Computed values

Compound, Space group, Case, Theory, Remark, Result
Er2CoNi6As4, Pmn21, -, DFT-PBE, -, ΔE_f -0.6 eV/atom
Cs3PdF5, P4/mbm, -, DFT (r2SCAN), -, ΔE_f -2.5 eV/atom
ordered Zr0.5Ti0.5Si2, F222, -, PET-OMat-S (machine-learned potential), -, atomic volume 16 A^3/atom
Ag3Pd3Sn2, Pmm2, in the unit cell of Ag3Cu3Sn2, DFT-PBE, -, mean nearest-neighbour (NN) spacing 2.836 Å; Pd-site bond length averaged over the 12 nearest neighbours 2.894 Å
ordered MoS0.5SeTe0.5, P21/m, -, LAK, -, conduction-band effective mass 0.67 m_0
MoReS4, P-6m2, 8 GPa, LAK, -, calculated band gap 0.0 eV
ordered PbZr0.5Hf0.5O3, Pmm2, -, DFT (r2SCAN), -, ΔE_f -2.8 eV/atom
ordered W0.5Mo0.5O3, Amm2, -1.5% uniaxial strain parallel to [010], DFT-PBE, without LO-TO splitting, highest-frequency Γ mode without LO–TO splitting 943 1/cm
CrS2 (chromium disulfide), I-42d, -, SevenNet-l3i5 (machine-learned potential), doubtful: it includes the strain energy of another functional's geometry, relative energy (octahedral 1T polymorph taken as zero) 181.5 meV atom⁻¹
Ti5Co11, P4mm, -, PET-OMat-S (machine-learned potential), -, single-crystal elastic constant C44 100.7 GPa; Poisson's ratio ν_H in the Hill approximation 0.322; isotropic aggregate V_P 5.756 km/s; transverse sound velocity v_t of the polycrystalline aggregate 2.949 km/s; θ_D^el 430.2 K
Al3As2Sb, Cm, biaxially strained by +2% in the (001) plane, DFT (r2SCAN), -, a 13.96 Å; length of lattice vector b 4.218 Å; lattice constant c 11.52 Å; mass per unit volume 3.819 g/cm³; mean nearest-neighbour (NN) spacing 2.510 Å; minimum first-shell distance around Sb 2.645 Å
ZrW2TiSi4, Pmm2, at 16 GPa, DFT-PBE, -, calculated band gap 0.0 eV